First-principles data

| Compound | Space group | System | Theory | Remark | Result | measured |
|---|---|---|---|---|---|---|
| CdIn2Se2S2 | C2 | - | DFT (r2SCAN) | - | electron effective mass 0.18 m_e | - |
| Mn-Ni compound MnNi4 | No. 139 | - | MEAM (force field) | - | elastic constant C44 100.7 GPa; Poisson's ratio (Hill average) 0.307; longitudinal speed of sound in a polycrystal 5.702 km/s; transverse speed of sound in a polycrystal 3.012 km/s; elastic Debye temperature 447.7 K | - |
| Cd6SeTe5 | No. 8 | - | DFT (LDA) | - | volume 32.5 Å³/atom | - |
| yttrium ruthenium boride (YRu3B2) | No. 191 | neutral V_Y, 36-atom cell | DFT (r2SCAN) | - | density of states within about 0.4 eV of the Fermi level 0.786 states/eV per atom | - |
| Al2Ga2InSb4As | No. 8 | - | DFT-PBE | - | density 4.852 g/cm³; mean distance to the nearest neighbour 2.634 Å; lattice constant a 14.56 Å; lattice constant b 4.390 Å; lattice constant c 10.72 Å; β of the conventional cell 119.6 ° | - |
| L11 CuNi(10-10) | No. 166 | 3.6 Å film | DFT-PBEsol | - | mean distance to the nearest neighbour 2.383 Å; distance between the film's outermost nuclei 2.518 Å; shortest distance between two atoms 2.317 Å | - |
| NbScS2Se2 | No. 12 | isolated sheet, 1 layer | vdW-DF-C09 | - | work function 5.82 eV | - |
| rock-salt HfC(001) | No. 225 | 4.6 Å film | DFT-PBE | - | mean distance to the nearest neighbour 2.220 Å; distance between the film's outermost nuclei 2.249 Å; shortest distance between two atoms 2.220 Å | - |
| Mg2AlN2I | I-4m2 | neutral N vacancy, 30-atom cell, from the pure elements | DFT-PBEsol | - | formation energy 3.56 eV | - |
| alpha-Rh2O3 | - | - | DFT-PBE | - | lattice constant a 5.184 Å; lattice constant c 14.04 Å | a = 5.11, c = 13.83 Å (D5_1 type (corundum)) |
| κ-AlFe3C | No. 221 | - | DFT (r2SCAN) | doubtful | bulk modulus 174 GPa | - |
| indium gallium aluminum arsenide (In2GaAlAs4) | No. 8 | (010) surface plane, 4.2 Å film | DFT-PBE | - | mean distance to the nearest neighbour 2.485 Å; distance between the film's outermost nuclei 2.886 Å; shortest distance between two atoms 2.425 Å | - |
| delafossite CuInO2 | R-3m | neutral Cu-on-In antisite, 28-atom cell, from the pure elements | DFT (r2SCAN) | - | formation energy 3.10 eV | - |
| TeSe5 | C2 | - | r²SCAN+D3(BJ) | - | density 5.116 g/cm³; mean distance to the nearest neighbour 2.425 Å; lattice constant a 12.80 Å; lattice constant b 4.304 Å; lattice constant c 7.627 Å; β of the conventional cell 126.2 ° | - |
| ordered AlP0.5As0.5 | No. 6 | neutral V_P (site 1 of 3), 24-atom cell | DFT (r2SCAN) | - | mean outward shift of the defect site's first shell of neighbours -0.122 Å; largest shift of a host atom 0.355 Å | - |
| 3R-MoS2 | No. 160 | - | PBE+D2 | - | calculated band gap 0.75 eV | - |
| In2B | Pnnm | (001) surface, 9.5 Å film | LDA (VWN) | - | density of states within about 0.2 eV of the Fermi level 0.431 states/eV per atom | - |
| BiSbSe3 | No. 62 | - | DFT-PBE | - | formation energy -0.31 eV/atom | - |
| BaSeS(010) | No. 9 | 9.8 Å film | DFT (r2SCAN) | - | electron affinity 3.00 eV | - |
| ZnK4CSe(11-20) | No. 160 | 11.1 Å film | DFT-PBEsol | doubtful | work function 1.47 eV | - |
| zinc-blende GaAs | F-43m | - | DFT-PBE | doubtful | lattice constant a 5.747 Å | a = 5.65 Å (300 K) |
| ZnMgGe2O4 | No. 6 | - | MS2 | - | hole mass (harmonic mean over directions) 3.904 m_e | - |
| ZrWC2 | R-3m | Hf substituting for Zr, 1 in 7 | DFT (LDA) | - | density of states within about 0.4 eV of the Fermi level 0.293 states/eV per atom | - |
| Sn2SiGeC4 | P-4m2 | - | rVV10 | - | calculated widest gap near the Fermi level 1.345 eV; calculated gap between filled and empty levels 1.345 eV | - |